DFT results

* ZnIn₈Bi₂ (space group No. 71): r²SCAN electrons per atom (filled shells, Zn 3d) 10, band centre from the Fermi level (filled shells, Zn 3d) -7.53 eV, electrons per atom (filled shells, In 5s) 1.3, band centre from the Fermi level (filled shells, In 5s) -4.77 eV, electrons per atom (filled shells, In 5p) 1.8, band centre from the Fermi level (filled shells, In 5p) -3.44 eV
* LaMg₂CuAu₄ (space group No. 166): r²SCAN electrons per atom (filled shells, Au 5d) 9.7, band centre from the Fermi level (filled shells, Au 5d) -4.98 eV
* Zr₄O₅N₂ (space group No. 1): r²SCAN electrons per atom (filled shells, Zr 4d) 1.8, band centre from the valence band top (filled shells, Zr 4d) -3.50 eV, electrons per atom (filled shells, O 2p) 4.9, band centre from the valence band top (filled shells, O 2p) -3.33 eV, electrons per atom (filled shells, N 2p) 4.2, band centre from the valence band top (filled shells, N 2p) -1.60 eV
* Cu₂InSi (space group No. 11): r²SCAN electrons per atom (filled shells, Si 3p) 3.1, band centre from the Fermi level (filled shells, Si 3p) -3.80 eV
* ErRhIn (space group No. 189): r²SCAN electrons per atom (filled shells, Er 5d) 2.0, band centre from the Fermi level (filled shells, Er 5d) -2.44 eV, electrons per atom (filled shells, Rh 4d) 8.5, band centre from the Fermi level (filled shells, Rh 4d) -2.29 eV, electrons per atom (filled shells, In 5s) 1.1, band centre from the Fermi level (filled shells, In 5s) -6.07 eV
* InV₂O₆ (space group No. 5): r²SCAN+U electrons per atom (filled shells, O 2p) 4.8, band centre from the valence band top (filled shells, O 2p) -3.78 eV
* Y₂Pd₈As (space group No. 123): r²SCAN electrons per atom (filled shells, Y 4d) 2.0, band centre from the Fermi level (filled shells, Y 4d) -2.97 eV, electrons per atom (filled shells, Pd 4d) 9.3, band centre from the Fermi level (filled shells, Pd 4d) -3.03 eV, electrons per atom (filled shells, As 4s) 1.6, band centre from the Fermi level (filled shells, As 4s) -12.35 eV
* YZr₅In₆ (space group No. 71): r²SCAN electrons per atom (filled shells, In 5p) 2.3, band centre from the Fermi level (filled shells, In 5p) -2.68 eV
* Tm₂Mo₃Si₄ (space group No. 14): r²SCAN electrons per atom (filled shells, Tm 5d) 2.4, band centre from the Fermi level (filled shells, Tm 5d) -3.11 eV, electrons per atom (filled shells, Mo 4d) 5.4, band centre from the Fermi level (filled shells, Mo 4d) -2.67 eV, electrons per atom (filled shells, Si 3p) 2.8, band centre from the Fermi level (filled shells, Si 3p) -3.69 eV
* Mg5Au2Ge (space group Pbam): r²SCAN electrons per atom (filled shells, Au 5d) 9.8, band centre from the Fermi level (filled shells, Au 5d) -5.04 eV, electrons per atom (filled shells, Ge 4s) 1.8, band centre from the Fermi level (filled shells, Ge 4s) -8.58 eV, electrons per atom (filled shells, Ge 4p) 4.3, band centre from the Fermi level (filled shells, Ge 4p) -2.52 eV
* Sr₂Fe(CO₃)F₅ (space group No. 14): r²SCAN+U electrons per atom (filled shells, Fe 3d) 5.5, band centre from the valence band top (filled shells, Fe 3d) -6.02 eV, electrons per atom (filled shells, C 2p) 1.4, band centre from the valence band top (filled shells, C 2p) -5.70 eV, electrons per atom (filled shells, O 2p) 4.8, band centre from the valence band top (filled shells, O 2p) -2.91 eV
* Sr2NbVO6 (space group C2/m): r²SCAN+U electrons per atom (filled shells, Nb 4d) 2.6, band centre from the valence band top (filled shells, Nb 4d) -5.47 eV, electrons per atom (filled shells, V 3d) 3.1, band centre from the valence band top (filled shells, V 3d) -2.52 eV, electrons per atom (filled shells, O 2p) 5.1, band centre from the valence band top (filled shells, O 2p) -4.01 eV